First-principles data

formula, space group, system, theory, remark, directional harmonic mean hole mass ⟨1/m_h*⟩⁻¹ [m₀]
Hf3S5Se, R3, "two-dimensional (2D) nanosheet, 2-layer-thick film", PBE+D3(BJ), -, 0.250
Al5ScN6, P31m, -, mBJ, doubtful, 1.605